We ran HISS on the neutral rhodium vacancy (VRh) (5-fold site) in MgLa₂Rh₃Ge₄ [P-4m2] (supercell of 30 atoms) and found that its DOS within ~0.4 eV of E_F is 0.431 states/eV per atom.